DFT results

(101)-oriented Cu₈Si surface [I4/mmm], 13.1 Å thick film / PET-OMat-S (machine-learned potential) / E_surf: 1.57 J/m2
Fe₄Zn₃, film, in (001) orientation,, thickness ≈ 10 Å, indexed as {100} in the underlying cubic cell, Hg substituted for the outermost Zn / LDA / magnetic moment: 0.97 μB/atom
Lu₂SiO₅ [P2₁/c], Ce(Lu) (site 2 of 2), 1 out of 8 / PBEsol+SOC / total magnetization of the cell: 0.961 Bohr magnetons / maximum local spin moment: 0.893 Bohr magnetons / max. abs. orbital moment on a single atom: 0.569 Bohr magnetons
(010)-oriented BiIn₃S₆ surface [P2₁/m], 3.9 Å thick film / LDA / electron affinity (EA): 4.43 eV
Ca₅CoO₆ [C2/m], Caᵢ⁰, periodic cell with 36 atoms / HISS / calculated HOMO-LUMO gap: 3.702 eV / total magnetization of the cell: 7 Bohr magnetons / maximum local spin moment: 2.736 Bohr magnetons
In5GaP3As3 [Pm], Cd substituting for In (site 2 of 5), 1 in 10 / BLYP (remark: doubtful: it includes the strain energy of another functional's geometry) / substitutional energy: 0.67 eV
ZrAgAl [P31m], V(Ag)⁰ (next to 6 Al and 3 Zr), 27 atoms per supercell, pure elements as reference / MS-B86bl (remark: doubtful: it includes the strain energy of another functional's geometry) / E_f: 1.24 eV
(110)-oriented RuCoCuAl surface [F4̄3m], 6.1 Å thick film / PBEsol (remark: doubtful: the cell's symmetry or starting geometry may have kept it from a lower structure) / E_surf: 2.26 J/m2
Ti₃Sn, film, in (110) orientation,, ca. 10 Å thick, outermost tin exchanged for lead / LDA / calculated Eg: 0.00 eV
(100)-oriented TiMo₂Ga₂ surface [P4/mbm], 6.7 Å thick film / PBEsol / work function Φ: 4.39 eV
(110)-oriented ordered Mg₀.₈Zn₀.₂Rh surface [P4/mmm], 8.7 Å thick film / r2SCAN / density of states N(E) averaged over approximately EF ± 0.2 eV: 0.647 states/eV per atom
In₆GaP₄As₃ [Cm], S(As) (next to 4 In), 1 out of 9 / r²SCAN+SOC (remark: doubtful: it includes the strain energy of another functional's geometry) / substitutional energy: 0.13 eV
(100)-oriented SrYSb surface [I4/mmm], 9.5 Å thick film / PET-OMAD-S (machine-learned potential) / E_surf: 0.67 J/m2
Rb₂TiBr₄I₂ [C2/m] / r2SCAN / E_f: -1.70 eV/atom
(111)-oriented Ni₂Si surface [Fm3̄m], 12.1 Å thick film / LDA / calculated Eg: 0.00 eV; vs measured: bulk Ni2Si (Pnma): band gap = 0 eV (metallic, no gap)
(110)-oriented LaCoPdP₂ surface [P4/nmm], 6.2 Å thick film / TM / work function Φ: 3.86 eV
(112̄0)-oriented PtCoGe surface [P3m1], 8.1 Å thick film / PBEsol / density of states N(E) averaged over approximately EF ± 0.2 eV: 0.971 states/eV per atom / spin polarization near EF: -46.52 % / maximum local spin moment: 1.584 Bohr magnetons
AgInTe₂ [Pna2₁], Zn(In), 1 out of 8 / r2SCAN / substitutional energy: 0.54 eV
(100)-oriented Ti₂WB₂ surface [P4/mbm], 9.0 Å thick film / HSE06 / density of states N(E) averaged over approximately EF ± 0.2 eV: 0.363 states/eV per atom
(100)-oriented Cs₂HgClBr₃ surface [Immm], 13.6 Å thick film / PBEsol+D3(BJ) / IP: 5.31 eV
rhombohedral Mn₅Al₈, Ti(Al) (next to 8 Al and 3 Mn), 1 out of 16 / PBEsol / density of states N(E) averaged over approximately EF ± 0.4 eV: 0.661 states/eV per atom / spin polarization near EF: -5.53 % / total magnetization of the cell: 1.432 Bohr magnetons / maximum local spin moment: 1.046 Bohr magnetons
InGa₂TeSe₂ [P1] / HISS / calculated largest gap near EF: 1.560 eV / calculated HOMO-LUMO gap: 1.560 eV
(111)-oriented Pd₃Ag surface [Pm3̄m], 6.8 Å thick film / HSE06 / calculated Eg: 0.00 eV
Rb₂WF₄Cl₂ [C2/m], I(Cl), 1 out of 8 / r²SCAN+D3(BJ) / density of states N(E) averaged over approximately EF ± 0.4 eV: 0.619 states/eV per atom
MnNi14As [P4/mmm], neutral O interstitial, 32-atom cell / r2SCAN / largest displacement magnitude among host-lattice atoms: 0.141 Å
(110)-oriented HfZrAg surface [P4/mmm], 9.0 Å thick film / r2SCAN / average nearest-neighbour interatomic distance: 2.911 Å / slab thickness d between the centres of the outermost atoms: 6.785 Å / minimum nearest-neighbour distance: 2.882 Å
(001)-oriented Au₅Zn₂ surface [C2/c], 7.3 Å thick film / PBEsol / E_surf: 1.03 J/m2
V₃SnO₈ [P2], Vac(V)⁰ (site 2 of 3), periodic cell with 24 atoms / PBEsol / density of states N(E) averaged over approximately EF ± 0.4 eV: 0.240 states/eV per atom / spin polarization near EF: 42.99 % / total magnetization of the cell: 0.999 Bohr magnetons / maximum local spin moment: 0.615 Bohr magnetons
Sr2PbB3P3O15 [C2] / HSE06 / energy relative to the composition-weighted average of PbBPO₅ and SrBPO₅ in their P3221 forms: 0.154 meV per atom
NbW₂Se₆ [Cm] / rVV10 / density of states N(E) averaged over approximately EF ± 0.4 eV: 0.419 states/eV per atom
ordered Cd₀.₇₅Zn₀.₂₅Se₀.₅Te₀.₅ [Pmm2], Ga(Cd) (site 1 of 3), 1 out of 12 / LDA (remark: doubtful: it includes the strain energy of another functional's geometry) / substitutional energy: 0.73 eV
PdCu8 [I4/mmm], (100) surface, 11.5 Å film / HISS / calculated Eg: 0.00 eV